amorphous InGaZnO4 with 6.9 OH per nm², reaction C6H6N* + H* → aniline at a full inhibitor layer of aniline (bound by aniline + OH* → C6H6N* + H2O; 4.3 per nm²), 1.16 nm² cell; r²SCAN+rVV10 (remark: one patch of a glass that a learned potential made; the slab has a lower form); H-N distance at the transition state (a bond that the reaction forms) 1.34 Å; O-H distance at the transition state (a bond that the reaction breaks) 1.22 Å; N-Zn distance at the transition state (a bond that the reaction breaks, shorter of two) 1.97 Å; N-Zn distance at the transition state (a bond that the reaction breaks, longer of two) 3.07 Å; lower bound on the transition state's imaginary frequency 1022 cm-1; zero-point correction to the activation barrier -0.13 eV
a-SiO2 with an OH site density of 4.1 sites/nm², MoO2Cl2 adsorbed on a full inhibitor layer of acetylacetone (enol) (bound by Hacac → C5H7O2* + H*; 0.7 per nm²), 1.45 nm² of surface per supercell; optB88-vdW//r²SCAN+rVV10 (remark: not checked against measurements; one patch of a glass that a learned potential made; the slab has a lower form); molecular adsorption energy (negative if bound) -1.05 eV